Computed values

[LDA] orthorhombic magnesium orthosilicate (space group Pbam, no. 55), at 7.5 GPa: theoretical band gap = 5.01 eV; vs lab value: Mg2SiO4 (forsterite, Pnma) at ambient pressure: band gap = 8.8 eV
[r2SCAN] rhombohedral InBNAs (space group R3m, no. 160) (remark: doubtful: it includes the strain energy of another functional's geometry): energy of formation = -0.20 eV/atom
[r2SCAN] monoclinic Ga5PAs4 (space group Cm, no. 8): theoretical band gap = 1.21 eV; vs lab value: GaP0.2As0.8 (alloy, F-43m): band gap = 1.67 eV (polycrystal, 1e+17 carriers per cm³, 300 K, direct, electroreflectance)
[LDA] orthorhombic Ti3MoAl8 (space group Amm2, no. 38), -0.75% uniaxial strain along [100]: density of states within about 0.4 eV of the Fermi level = 0.567 states/eV per atom
[PBEsol] Ba3SnO4, atomically thin sheet, +2% uniaxial strain along a shortest lattice vector (remark: doubtful): ionization energy = 3.60 eV
[r2SCAN] monoclinic Ta2S5 (space group C2/m, no. 12): density = 4.130 g/cm³, mean distance to the nearest neighbour = 2.292 Å, lattice constant a = 9.728 Å, lattice constant b = 8.312 Å, lattice constant c = 6.570 Å, β of the conventional cell = 127.8 °
[PBE+D3(BJ)] trigonal TiReS3Se (space group P3m1, no. 156), at 3 GPa: theoretical band gap = 0.00 eV
[PBEsol] monoclinic Pt2GeSi (space group Pm, no. 6), at 4 GPa: density of states within about 0.4 eV of the Fermi level = 0.251 states/eV per atom
[PBEsol] tetragonal Pb2CdSn3Te6 (space group P4/mmm, no. 123), -1% uniaxial strain along [110]: energy relative to the unstrained cell = 1.448 meV/atom, uniaxial stress, positive in tension = -1.316 GPa
[TPSS] PbC3 (space group P-4m2), on the lattice of SnC3: density of states within about 0.2 eV of the Fermi level = 0.056 states/eV per atom
[LDA] hexagonal CuIn2SnO6 (space group P-6m2, no. 187), at 10 GPa: net moment = 0.10 μB/atom
[r2SCAN] monoclinic CsLuS2O8 (space group C2/m, no. 12), +1% biaxial strain in the (100) plane: mean electron mass = 0.55 m_e
[BLYP] rhombohedral AgGaOS (space group R3m, no. 160): volume = 16.0 Å³/atom
[PBEsol] tetragonal Fe3CoPtNi (space group P4mm, no. 99), -0.5% biaxial strain in the (001) plane: strain normal to the (001) plane = 0.721 %
[vdW-DF-cx] Ni2Ge (space group P63/mmc), at 10 GPa: theoretical band gap = 0.00 eV
[SCAN] orthorhombic NbSi3C2Ge2 (space group Amm2, no. 38), at 10 GPa: density of states within about 0.2 eV of the Fermi level = 0.276 states/eV per atom